DFT results

At the r2SCAN+rVV10 level, cubic SiGe (110) on top of orthorhombic CaZrO3 (100) shows an ideal work of separation of 1.96 J m-2, a shortest nearest-neighbor distance across the interface of 1.70 Å and an interfacial dipole of 1.79 eV.
According to r2SCAN with HSE06 band edges, a ScRh3/AlGaN2 (10-10) Schottky contact (remark: this method failed its lab check) has an electron barrier height of 2.06 eV and a hole barrier height of 2.12 eV.
According to r2SCAN+rVV10 with HSE06 band edges, InSe (0001) [P6_3/mmc] deposited on hexagonal WS2 (0001) has a barrier height for holes going from the film to the substrate of -0.22 eV and a barrier height for electrons going from the substrate to the film of -0.60 eV.
At the r2SCAN meta-GGA level, Zr5Si3 on Si(110), with segregated B shows a specific interface energy γi of 0.75 J m-2.
At the r2SCAN+rVV10 level, orthorhombic BiInO3 (010) on top of orthorhombic PbZrO3 (100) shows an ideal work of separation of 0.86 J m-2, a shortest nearest-neighbor distance across the interface of 2.13 Å and an interfacial dipole of -0.48 eV.
At the HSE06 hybrid DFT level, Si(111)/TiN(111) heterointerface with P atoms occupying Si sites (impurity sheet density 1.95×10¹⁴ cm⁻²) (remark: an idealized interface; the same calculation in r2SCAN failed its lab check) shows an energy on the substitutional site in the interior of Si relative to the main interface site of 1.03 eV, an energy at the substitutional site in the third Si atomic layer relative to the main interface site of 0.09 eV and a relative energy when substituting for Si in the first Si atomic layer (main interface site = 0) of 0.00 eV.
According to r2SCAN+rVV10, monoclinic MgWO4 (110) on top of cubic C (110) has a shortest nearest-neighbor distance across the interface of 1.48 Å.
According to r2SCAN with hybrid band edges, amorphous Hf0.8Ba0.2O1.8 on GaN (remark: a learned potential made the glass) has a valence band offset (barrier for holes) of 1.058 eV.
According to r2SCAN meta-GGA, a ScRh3/O-terminated diamond (100) Schottky contact has a specific interface energy γi of -3.62 J m-2.
At the r2SCAN+rVV10 level, cubic TaC (100) on top of tetragonal YSi2 (001) shows an ideal work of separation of 1.43 J m-2, a shortest nearest-neighbor distance across the interface of 1.90 Å and a Φ(film) − Φ(substrate) of -0.97 eV.
According to r2SCAN with HSE06's opening, a-SiO2/largely crystalline HfO2 with a mixed CaO_x–ZrO_x layer (75% Ca, 25% Zr) (remark: a learned potential made the glass) has a calculated slab bandgap of 4.996 eV.
According to r2SCAN+rVV10 with HSE06 band edges, hexagonal BN (0001) deposited on tetragonal BaHCl (001) has a barrier height for holes going from the film to the substrate of -0.79 eV and a barrier height for electrons going from the substrate to the film of 0.30 eV.
According to r2SCAN+rVV10, monoclinic Pt6Si5 (001) on top of trigonal CaMg2Sb2 (0001) (remark: this method failed a lab check: work of separation) has an ideal work of separation of 1.67 J m-2.
At the r2SCAN+rVV10 with HSE06 band edges level, P21/m HfSe3(001) on P-4m2 Si3Ge(112) [diamond structure (110)] shows a barrier height for holes going from the film to the substrate of -0.39 eV and a barrier height for electrons going from the substrate to the film of -0.38 eV.
At the r2SCAN+rVV10 with HSE06 band edges level, orthorhombic Mo2C (101) on cubic K2O (110) (remark: this method failed a lab check: a barrier's change between two metals on one substrate) shows an electron barrier height of 0.34 eV and a hole barrier height of 2.88 eV.
According to r2SCAN+rVV10, cubic Co2FeAl (100) on top of tetragonal BaSrTi2O6 (110) [perovskite (100)] (remark: this method failed a lab check: work of separation) has an ideal work of separation of 3.04 J m-2.